First-principles data

With LAK on r2SCAN geometries, we obtain for an O atom (bonded to 2 Ga and 1 Zn; 2.77 Å from the defect) (the lower in coupling of 2 such) at an O vacancy holding two H (charge 0; as two H on metals; the missing O was bonded to 1 Ga and 3 Zn; nearest metals Zn at 1.6 Å, Ga at 2.0 Å, Zn at 2.2 Å, Zn at 2.3 Å and Ga at 3.3 Å) in amorphous GaZnO_x (Ga/Zn = 1/5) (remark: such values missed their lab check; a learned potential made the glass) a quadrupole coupling C_Q of ¹⁷O of 4.60 MHz. Calculations on an O atom (bonded to 4 In; 3.16 Å from the defect) at interstitial H (charge -1; as H on metal; nearest metals In at 1.7 Å, In at 3.1 Å, In at 3.1 Å, In at 3.2 Å and In at 3.5 Å) in amorphous In2O3 with r²SCAN (remark: such values missed their lab check; a learned potential made the glass; usually not the lowest form at this charge; includes a lasting rearrangement of the glass) yield a quadrupole coupling C_Q of ¹⁷O of -2.27 MHz and a field-gradient asymmetry η of 0.33.